DFT results

tetragonal Pb₂F₂ClBr (P4mm), [100] axis strained uniaxially by +1.5%
functional: PET-MAD-S 1.6 (machine-learned potential)
mean atomic volume: 21.7 Å³/atom

rhombohedral HfVCN (R3m)
functional: PET-OMat-S (machine-learned potential)
mean atomic volume: 10.6 Å³/atom

tetragonal BaPd₂Sb₂ (P4/mmm)
functional: rev-vdW-DF2
softest optical mode frequency at q = 0 (negative if unstable): 25.13 cm^-1

cubic LaAlO3 (Pm-3m), +2% uniaxial strain along [110]
functional: DFT (PBE)
remark: doubtful
hole effective mass (harmonic mean over directions): 0.933 m₀

InAlAs2 (P-3m1)
functional: MACE-MPA-0 (machine-learned potential)
softest optical mode frequency at q = 0 (negative if unstable): 76.61 cm^-1

cubic AuScZn₂ (Fm3̄m)
functional: DFT (PBE)
density of states N(E) averaged over approximately EF ± 0.2 eV: 0.328 states/eV per atom
average band velocity magnitude at EF: 6.461 10⁵ m/s
G_VRH: 36.93 GPa
Young's modulus (Voigt–Reuss–Hill average): 98.70 GPa
elastic stiffness c11: 119.3 GPa
elastic stiffness c12: 90.98 GPa

SiGe (Amm2), +1.2% biaxial strain in the (100) plane
functional: PET-MAD-S 1.6 (machine-learned potential)
mean atomic volume: 21.8 Å³/atom

rhombohedral KNa₄AgSb₂ (R3̄m)
functional: SevenNet-0+D3(BJ) (machine-learned potential)
ΔHf: -0.40 eV per atom

tetragonal KCoF₃ (P4/mmm), under 1.5 GPa pressure
functional: DFT (r2SCAN)
remark: doubtful: the run may have ended in a false, metastable or unconverged electronic or spin state
calculated energy gap: 0.00 eV

Al2O3 (R3m), +2.4% uniaxial strain along [0001], other dimensions held
functional: PBE+D3
remark: doubtful
E(ε) − E(0): 6.198 meV/atom
uniaxial stress (tension positive): 8.777 GPa

monoclinic CsSrCl₃ (Cm), [100] axis strained uniaxially by -0.75%
functional: DFT (PBEsol)
remark: doubtful
hole effective mass (harmonic mean over directions): 2.138 m₀

trigonal GaAlAs₂ (P3m1), using the GaAlP₂ cell parameters
functional: HSE06@PBE
calculated energy gap: 1.82 eV

trigonal CSiO₄ (P3̄m1)
functional: BLYP
calculated energy gap: 1.88 eV

tetragonal SrCdAsF (P4/nmm)
functional: DFT (LDA)
electron effective mass: 0.17 m₀

rhombohedral KLiNb₂O₆ (R3)
functional: HSE06@PBE
calculated direct band gap: 4.582 eV

tetragonal TaTiN (P4/nmm), (100) biaxial strain, ε = -1%
functional: DFT (r2SCAN)
density of states N(E) averaged over approximately EF ± 0.2 eV: 0.806 states/eV per atom
E(ε) − E(0): 2.790 meV/atom
mean in-plane stress σ∥ (positive = tensile): -3.461 GPa